First-principles data

Calculations on the (3 1 0) surface of Sr4Bi3 [#220] (SrBi2-terminated, with 2 Sr beneath and, on the other side, Sr-terminated, with Bi beneath) with r2SCAN+rVV10 yield an average surface energy of 0.64 J m-2 and a tensile surface stress averaged over both faces and all in-plane directions of 0.4 N/m.
Calculations on an oxygen interstitial in Ca2ZnO3 [#36] with r2SCAN with HSE06 band edges yield a FWHM at 300 K of the luminescence from hole capture by a centre of charge -2 of 0.55 eV.
With r²SCAN, we obtain for the (001) surface of H-type La2Si2O7 [P-1] (ending in O over O and LaO2, from the bulk band edges) a CBM depth below vacuum of 0.84 eV.
Calculations on the (1 0 0) surface of LaIr2SnP [#129] (LaIr2SnP-terminated, with LaIr2SnP beneath) with r²SCAN yield a mean of the two principal surface stresses (tension positive) of 1.3 N/m.